Simulation summary

Task: estimate the r²SCAN result for an O atom (bonded to 2 Ga; 3.53 Å from the defect) at an O vacancy holding one H (charge +1; as H on metal; the missing O was bonded to 2 In and 1 Ga; nearest metals Ga at 1.7 Å, In at 2.1 Å, In at 2.3 Å, Ga at 3.4 Å and Ga at 3.5 Å) in amorphous indium gallium oxide with an atomic In:Ga ratio of 1:2 (remark: such values missed their lab check; a learned potential made the glass; the sign means little, as η is near 1).
Answer: ¹⁷O C_Q -5.06 MHz and asymmetry parameter η of the electric field gradient tensor 0.95